Simulation summary

HfTiO$_{4}$ (hafnium titanate) [I4$_{1}$/a] was studied in PBE (remark: doubtful: it includes the strain energy of another functional's geometry), where its formation energy referenced to the P42/nmc phases of HfO$_{2}$ and TiO$_{2}$ equals -68.20 meV atom⁻¹. The (111) surface plane of fcc copper (6.2 Å film) was studied in PBEsol, where its work function φ equals 4.88 eV. Experimentally, it has a work function of 4.9 eV (single crystal, (111) face, photoemission). Within MACE-MPA-0 (machine-learned potential), a substitutional Ga impurity at the Zn site in Zn$_{3}$Hg$_{3}$Se$_{3}$Te$_{2}$S [P31m] (1 in 9) is found to have a ΔE$_{sub}$ of 0.42 eV. Within PBEsol, the (110) surface plane of NiCoB$_{2}$ [Amm2] (5.2 Å film) is found to have a surface energy per unit area of 2.16 J m-2. Zn$_{4}$Li$_{4}$As$_{3}$P [P$\bar{4}$3m] was studied in r2SCAN, where its theoretical maximum gap around the Fermi energy equals 1.363 eV and its theoretical HOMO-LUMO energy gap ΔE$_{HL}$ equals 1.363 eV. IrCo [R-3m] was studied in PBE, where its net magnetization equals 0.74 μB per atom. Within LDA, a two-dimensional crystal of 1T-iron(II) chloride [P$\bar{3}$m1] (2 layers) is found to have a DOS within ~0.2 eV of E$_{F}$ of 0.935 states/eV per atom, a near-E$_{F}$ spin polarization of -100 % and a highest spin moment of any atom of 3.378 μB. Within SevenNet-0 (machine-learned potential), the (010) surface plane of InScN$_{2}$ [Pmmn] (6.9 Å film) is found to have a surface energy per unit area of 0.72 J m-2. Within PBE, rhombohedral sodium niobium oxide [R3c] (remark: doubtful: it includes the strain energy of another functional's geometry) is found to have an enthalpy of formation of -2.51 eV/atom. When NaNbO3 (Pbcm) is measured, the formation enthalpy is -1315.9 kJ/mol (298 K). Within PBE, neutral Ga on the Al site (site 2 of 2) in Al$_{3}$Ga$_{2}$P$_{3}$As$_{2}$ [Imm2] (30-atom cell) is found to have an average displacement of first-nearest-neighbor atoms away from the defect site of 0.007 angstrom and a max. displacement of host atoms of 0.010 angstrom. Within PBE, Ga$_{4}$InAs$_{3}$Sb$_{2}$ [Cm] is found to have a mean nearest-neighbour (NN) distance of indium for a coordination number of 4 of 2.678 angstrom and a mean nearest-neighbour (NN) distance of gallium for a coordination number of 4 of 2.594 angstrom. Hf$_{5}$CN$_{4}$ [I4/m] was studied in PBE, where its frequency of the lowest Γ-point optical mode (negative values denote imaginary frequencies) equals 120.0 cm-1. Within PBE, the neutral H interstitial in Fe$_{2}$O$_{3}$ (iron(III) oxide) [R$\bar{3}$c] (40-atom cell) is found to have a DOS within ~0.4 eV of E$_{F}$ of 0.711 states/eV per atom, a near-E$_{F}$ spin polarization of -77.25 %, a total spin magnetic moment of the cell of 15 μB and a highest spin moment of any atom of 0.881 μB. Within LDA, the (001) surface of rock-salt VC [Fm-3m] (16.5 Å film) is found to have a DOS within ~0.2 eV of E$_{F}$ of 0.558 states/eV per atom. The (11-20) surface of MoRu [P-6m2] (6.9 Å film) was studied in BLYP (remark: doubtful: it includes the strain energy of another functional's geometry), where its surface energy per unit area equals 1.98 J m-2. Within PET-OMAD-S (machine-learned potential), the (010) surface of Ta2VC3 [Immm] (8.7 Å film) is found to have a surface energy per unit area of 1.46 J m-2. Within PBE+D3(BJ), MoW$_{2}$NbSe$_{8}$ [Pmm2] is found to have a lattice parameter a of 3.318 angstrom, a cell length b of 12.64 angstrom and a lattice constant c of 5.748 angstrom. Neutral S on the Se site (next to 3 Sn) in Sn$_{3}$TiS$_{6}$Se$_{2}$ [Cm] (24-atom cell) was studied in PBE, where its average displacement of first-nearest-neighbor atoms away from the defect site equals -0.015 angstrom and its max. displacement of host atoms equals 0.022 angstrom. The (110) surface plane of NiSiAs [F$\bar{4}$3m] (3.9 Å film) was studied in r2SCAN, where its work function φ equals 4.88 eV. Within r2SCAN, the (11$\bar{2}$0) surface plane of O3-potassium chromium disulfide (3.6 Å film) is found to have a surface energy per unit area of 0.43 J m-2. Cd2STe [P-4m2] was studied in PBEsol, where its bulk modulus B equals 50 GPa. Within r2SCAN, a neutral Ga vacancy defect (site 2 of 4) in Ga$_{2}$ScN$_{3}$ [P3m1] (48-atom cell) (remark: doubtful) is found to have a total spin magnetic moment of the cell of 3 μB. Within PET-OMat-S (machine-learned potential), a neutral native Pd interstitial in NiPdSi$_{2}$ [P2$_{1}$/m] (32-atom cell, from the pure elements) is found to have a defect formation energy of 0.12 eV. Within optB88-vdW, a substitutional Nb impurity at the Hf site (site 1 of 2) in Ni3Ti-type Pt$_{3}$Hf (1 in 8) (remark: doubtful: it includes the strain energy of another functional's geometry) is found to have a ΔE$_{sub}$ of 2.20 eV. Within PBE, neutral Al on the Sb site in Al$_{4}$PAs$_{2}$Sb [R3m] (32-atom cell, from the pure elements) (remark: doubtful: it includes the strain energy of another functional's geometry) is found to have a defect formation energy of 1.59 eV. The (100) surface plane of PdCo [Pmmn] (7.9 Å film) was studied in LDA, where its DOS within ~0.2 eV of E$_{F}$ equals 1.143 states/eV per atom, its near-E$_{F}$ spin polarization equals -73.88 % and its highest spin moment of any atom equals 2.063 μB. The (010) surface plane of Ga$_{2}$InP$_{3}$ [Imm2] (11.8 Å film) was studied in HSE06@PBE, where its electron affinity (EA) equals 4.18 eV. Within PBEsol, half-Heusler FeTiSb is found to have a DOS within ~0.4 eV of E$_{F}$ of 0.963 states/eV per atom, a near-E$_{F}$ spin polarization of -57.83 % and a highest spin moment of any atom of 1.109 μB. A (10$\bar{1}$0) thin film of SnPt (about 7 Å thick) was studied in PBEsol, where its work function φ equals 4.35 eV. Within PBE+D3, a substitutional As impurity at the Se site (site 2 of 3) in a sheet of Sn$_{3}$S$_{2}$Se$_{3}$Te (1 in 9) is found to have a work function φ of 5.64 eV. Within AM05, the (001) surface plane of beta-TaNO (5.1 Å film) (remark: doubtful: it includes the strain energy of another functional's geometry) is found to have a surface energy per unit area of 1.68 J m-2. Within PBEsol, Mo$_{2}$WZr$_{3}$N$_{6}$ [R3] is found to have an enthalpy of formation of -1.06 eV/atom.